{"formula": "amorphous In-Ga-Zn-O (In:Ga:Zn = 1:4:1)", "case": "H atom (neighbours Zn at 1.67 Å (which has 3 O), Zn at 2.05 Å (4 O), In at 2.15 Å (5 O); nearest O at 2.60 and 2.61 Å) at an O vacancy holding one H (charge 0; as H on metal; the missing O was bonded to 1 In, 1 Ga and 2 Zn; nearest metals Zn at 1.7 Å, Zn at 1.9 Å, Ga at 2.2 Å, In at 2.4 Å and Ga at 3.5 Å)", "xc": "r2SCAN", "remark": "a learned potential made the glass; this form is never the stable one in HSE06", "Ns↑ − Ns↓ in the atom's PAW sphere [electrons]": 0.001}